Crystal, Symmetry, System, Functional, Remark, Result
Nb4AsP3, C2, -, HSE06, -, "near-Fermi-level density of states (DOS, window half-width ≈ 0.2 eV) 0.081 states/eV per atom; arithmetic mean of the Voigt and Reuss shear moduli 115.0 GPa; VRH-averaged elastic modulus E 290.0 GPa; Poisson's ratio from the Hill-averaged bulk and shear moduli 0.261; speed of sound (longitudinal, polycrystalline) 7.135 km/s; polycrystalline transverse sound velocity 4.059 km/s"
CoSn4, Ccce, -, HSE06, -, "near-Fermi-level density of states (DOS, window half-width ≈ 0.2 eV) 0.257 states/eV per atom"
TiNi2Al3, P4/mmm, -, MS-PBEl, -, "near-Fermi-level density of states (DOS, window half-width ≈ 0.2 eV) 0.528 states/eV per atom"
LaCoZn, P-6m2, -, r2SCAN, "doubtful: a missing or small moment may come from starting with too little spin, or none", "near-Fermi-level density of states (DOS, window half-width ≈ 0.2 eV) 0.786 states/eV per atom; mean magnitude of the group velocity on the Fermi surface 2.982 10⁵ m/s"
BaAgC2, P4/mmm, -, r2SCAN, -, "near-Fermi-level density of states (DOS, window half-width ≈ 0.2 eV) 0.937 states/eV per atom; Drude plasma energy ħω_p averaged over directions 3.322 eV; in-plane Drude plasma frequency 3.530 eV; c-axis Drude plasma frequency 2.862 eV; direction-averaged ρλ 14.10 10⁻¹⁶ Ω m²; basal-plane ρλ 12.85 10⁻¹⁶ Ω m²"
VTe2, R3m, -, mBEEF, -, "near-Fermi-level density of states (DOS, window half-width ≈ 0.2 eV) 0.177 states/eV per atom; mean magnitude of the group velocity on the Fermi surface 1.578 10⁵ m/s; spin polarisation near the Fermi level 91.92 %; maximum atom-resolved spin moment 1.378 Bohr magnetons"
Ti2ZrZn, P4mm, -, r2SCAN, -, "near-Fermi-level density of states (DOS, window half-width ≈ 0.2 eV) 1.016 states/eV per atom; mean magnitude of the group velocity on the Fermi surface 2.614 10⁵ m/s; Drude plasma energy ħω_p averaged over directions 3.830 eV; in-plane Drude plasma frequency 4.082 eV; c-axis Drude plasma frequency 3.270 eV; direction-averaged ρλ 11.20 10⁻¹⁶ Ω m²"
Ti2GeN, P63/mmc, -, optB88-vdW, -, "near-Fermi-level density of states (DOS, window half-width ≈ 0.2 eV) 0.616 states/eV per atom"
TiNi, Pnma, -, vdW-DF-cx, "doubtful: the average over energy may be far from the value at the Fermi level itself, and can even change the other way", "near-Fermi-level density of states (DOS, window half-width ≈ 0.2 eV) 0.972 states/eV per atom"
SnP, R3m, -, rVV10, -, "near-Fermi-level density of states (DOS, window half-width ≈ 0.2 eV) 0.085 states/eV per atom"
TiFeB2, Amm2, -, SCAN, -, "near-Fermi-level density of states (DOS, window half-width ≈ 0.2 eV) 0.247 states/eV per atom; mean magnitude of the group velocity on the Fermi surface 3.232 10⁵ m/s; spin polarisation near the Fermi level 31.00 %; maximum atom-resolved spin moment 2.118 Bohr magnetons"
Si4C3Ge, P-43m, "biaxial ε∥ = +1.5%, (001) plane", r2SCAN, "doubtful: the k-mesh, or the interpolation on it, may be too coarse", "near-Fermi-level density of states (DOS, window half-width ≈ 0.2 eV) 0.108 states/eV per atom"
CaLaNiCu, Amm2, uniaxial [001] strain of -4.5%, PBEsol+SOC, -, "near-Fermi-level density of states (DOS, window half-width ≈ 0.2 eV) 0.755 states/eV per atom; mean magnitude of the group velocity on the Fermi surface 3.366 10⁵ m/s"
GeSe2, P4_2/mnm, -, r2SCAN, -, "near-Fermi-level density of states (DOS, window half-width ≈ 0.2 eV) 0.336 states/eV per atom"
Ge3S4Se2, P3m1, -, LDA, -, "near-Fermi-level density of states (DOS, window half-width ≈ 0.2 eV) 0.155 states/eV per atom"
NiLa3O, Pm-3m, -, HSE12s, -, "near-Fermi-level density of states (DOS, window half-width ≈ 0.2 eV) 0.961 states/eV per atom"